| Formula | Case | Functional | Remark | Result |
|---|---|---|---|---|
| L12 Al₃Sc Σ5 (210)[001] STGB containing Ag substituted for Al | 2.68 solute atoms/nm² | r²SCAN | - | shortest Ag-Al distance 2.52 Å; shortest Ag-Sc distance 3.14 Å; expansion normal to the boundary, relative to the clean one -0.07 Å |
| originally adsorbate-free (111) facet of bixbyite Y₂O₃ after an uptake of 3.1 HF per nm² | 1.94 nm² supercell | r2SCAN+rVV10 | - | mean Bader charge (added H bonded to 1 O) 0.56 e; mean H-O bond length (added H bonded to 1 O) 0.962 Å |
| bare (110) face of tungsten | reaction MoOCl4 → MoOCl3* + Cl* at a full inhibitor layer of butylphosphonic acid (bound by BuPO3H2 → PC4H10O3* + ½ H2; 5.4 per nm²), 1.48 nm² slab cell, gas phase at 10 Pa | transition-state theory on optB88-vdW//r2SCAN+rVV10 | not checked against measurements; each molecule is taken to wait as the bound ion; from a constrained structure, not a true saddle; includes a rearrangement of the surface; the adsorbed precursor is ionized, so this holds only at about one per cell; the inhibitors move aside, over an unknown barrier; the product can fall back, so it assumes a further step that takes 1 s; the top may be a constrained point on the way into the layer; with estimated vibrations | log10 of the net rate per site in s⁻¹, ignoring competing reactions (250 °C) -11.5; log10 of the net rate per site in s⁻¹, ignoring competing reactions (400 °C) -9.3; log10 of the net rate per site in s⁻¹, ignoring competing reactions (550 °C) -8.0 |
| IrF₅(ads) on IrAl(110) with Al/Ir termination | - | detailed balance with unit sticking on r2SCAN+rVV10//rev-vdW-DF2 | the same calculation in rev-vdW-DF2 missed its lab check on binding energies; some starts fell apart, so it may be short-lived | log10 of the desorption rate constant in s⁻¹ (200 °C) -46.5; log10 of the desorption rate constant in s⁻¹ (300 °C) -35.0; log10 of the desorption rate constant in s⁻¹ (400 °C) -27.1 |
| gaseous InH2(iPr)⁺ | doublet, cation of: dihydrido(isopropyl)indium | ωB97X-D3(BJ) | - | zero-point energy 2.822 eV |
| β-Si₃N₄(0001) with 6.0 OH/nm² and 6.0 NH/nm² | reaction O-H* + Ru(cymene)(chd) → O-Ru(cymene)(chd·H)* (Ru(cymene)(chd) = (1,3-cyclohexadiene)(p-cymene)ruthenium), surface cell area 1.50 nm² | r2SCAN+rVV10 | the slab has a lower form | length of the new H-C bond in the product 1.09 Å; length of the new Ru-O bond in the product 2.18 Å |
| Si | point defect La_Si | HSE06 | not converged with the cell's size; less sure for a partly filled d or f shell; a charge may not be stable; not checked against measurements | transition level above valence band (+1/0) 0.56 eV; transition level below conduction band (+1/0) 0.58 eV; transition level above valence band (0/-1) 0.75 eV; transition level below conduction band (0/-1) 0.39 eV |
| amorphous In-Ga-Zn-O (In:Ga:Zn = 2:2:1) | O atom (neighbours Ga at 1.82 Å (which has 4 O), Ga at 1.86 Å (4 O), In at 2.16 Å (4 O); 2.82 Å from the defect) at interstitial H (charge -1; as H on metal; nearest metals In at 1.7 Å, Ga at 2.5 Å, Ga at 2.6 Å, Zn at 3.2 Å and Ga at 3.3 Å) | HSE06 on r2SCAN geometries | such values missed their lab check; a learned potential made the glass; usually not the lowest form at this charge; includes a lasting rearrangement of the glass | quadrupole coupling C_Q of ¹⁷O 5.91 MHz; field-gradient asymmetry η 0.41 |
| Hf-O bond breaking by H₂SO₄(aq) in HfO₂ modeled as a Hf(OH)₃-OHf(OH)₃ cluster | reactants plus 3 explicit H2O, preformed etchant complex conc. 1 M, incoming group attaches to the metal first | ωB97M-V/SMD//B3LYP-D4 | this method missed its lab check; the metal has fewer neighbors than in many solids, so may react far more easily than its film; the metal may hold too few waters; ωB97M-V's barriers on metals are below measured ones; forms with a further bridge, which can be much lower, were left out | Gibbs energy barrier at 25 °C (largest rise from the reactants or any minimum reached first) 58.5 kJ/mol; log10 of the Eyring rate per bond in s⁻¹ (25 °C, 1 mol/L of preassociated etchant) 2.5 |
| NH₃-aided attack of water that breaks the Ge–Ge bond of the Ge cluster model Ge(GeH₃)(OH)₂-GeH₃ in the aqueous phase | 3 additional explicit water molecules, 1 M etchant, associative mechanism | ωB97M-V/SMD//B3LYP-D4 | this method missed its lab check; ωB97M-V's barriers for Ge and SiGe are far above those from measured etch rates | Gibbs energy barrier at 25 °C (largest rise from the reactants or any minimum reached first) 105.8 kJ/mol; log10 of the Eyring rate per bond in s⁻¹ (25 °C, 1 mol/L of etchant) -5.7; log10 of the second-order Eyring rate constant per bond in L mol⁻¹ s⁻¹ (25 °C, dilute limit) -5.7 |
| one adsorbed Al atom at a B-type step (triangular, {111}-like step face) on Al(111) | - | transition-state theory on r2SCAN+rVV10 | this method missed its lab check on barriers; the prefactor is assumed, and may be tenfold off; only a scale, as the barrier is under 3 kT | rate per path of descending the step by exchange (25 °C) 6.5e+11 s⁻¹; rate per path of descending the step by exchange (100 °C) 9.1e+11 s⁻¹; rate per path of descending the step by exchange (250 °C) 1.4e+12 s⁻¹; rate per path of descending the step by exchange (400 °C) 1.7e+12 s⁻¹ |
| SiBr₄(a) → SiBr₃(a) + Br(a) on the Mo(321) facet | - | optB88-vdW//rev-vdW-DF2 | the same calculation in rev-vdW-DF2 missed its lab check; it probably has a faster way to split; no saddle, as the path falls straight to the products; a reactant or product has no intact minimum | energy of the proposed path's top relative to the gas-phase reactant -2.61 eV |
| dissociation step Mo(HCl)(NH₂)Cl₃(ad) → Mo(NH₂)Cl₃(ad) + HCl(ad) on β-Mo₂N(001) with mixed Mo/N termination | - | harmonic transition-state theory on optB88-vdW//rev-vdW-DF2 | the same calculation in rev-vdW-DF2 missed its lab check on barriers | log10 of the forward rate constant in s⁻¹ (200 °C) 10.7; log10 of the forward rate constant in s⁻¹ (300 °C) 11.1; log10 of the forward rate constant in s⁻¹ (400 °C) 11.3; log10 of the backward rate constant in s⁻¹ (300 °C, per site at unit coverages) 9.9 |
| SiOₓ (amorphous, x = 1.5, cell formula Si₄₄O₆₆) | reaction Si-Si + HF → Si-F + H-Si of one molecule with one Si-Si bond, at one 2.33 Å bond picked for a low transition state, with the attacked Si bonded to 2 O and 2 Si, and the leaving Si to 2 O and 2 Si at angles of 101°, 111° and 122° to the bond, before the molecule comes | r2SCAN+rVV10 | the glass is a bond-switching model | Bader charge of the attacked Si 1.68 e; Bader charge of the leaving Si 1.66 e |
| HI adsorbed on Rh(111) precovered with 6.0 I per nm² | 1.01 nm² cell | rev-vdW-DF2 | - | net Bader charge on the adsorbate 0.10 e; work function change on adsorption -0.18 eV; highest harmonic wavenumber of the adsorbate 1458 cm-1 |
| SnF₄-adsorbed hydroxylated α-Al₂O₃ (0001) surface, 15.3 bridging OH groups/nm² | adsorbed as the whole molecule, 0.73 per square nanometre | rev-vdW-DF2//r2SCAN+rVV10 | not checked against measurements; at best metastable, as a reacted form is lower in r2SCAN+rVV10; a bond of the surface opens | adsorption energy (negative if bound) -1.96 eV |